First-principles data

1. CaCu6As2 [P4/mmm]: DFT-r2SCAN reflectance (λ = 450 nm) 41 %, reflectance (λ = 550 nm) 54 %, reflectance (λ = 633 nm) 54 %, reflectance (λ = 650 nm) 54 %
2. Rh4MoTi5 [P4/mmm, No. 123]: DFT-r2SCAN reflectance (λ = 450 nm) 47 %, reflectance (λ = 550 nm) 51 %, reflectance (λ = 633 nm) 54 %, reflectance (λ = 650 nm) 55 %
3. Al4Ga2Zn5 [C2/m, No. 12]: DFT-r2SCAN reflectance (λ = 450 nm) 82 %, reflectance (λ = 550 nm) 83 %, reflectance (λ = 633 nm) 83 %, reflectance (λ = 650 nm) 82 %
4. Ga6Mg5Sc [Immm, No. 71]: DFT-r2SCAN reflectance (λ = 450 nm) 67 %, reflectance (λ = 550 nm) 71 %, reflectance (λ = 633 nm) 76 %, reflectance (λ = 650 nm) 76 %